Computed values

PBEsol run on NiAg4Al5 [P3m1] finished: mean density of states in a window of roughly ±0.2 eV centred on EF = 0.369 states/eV per atom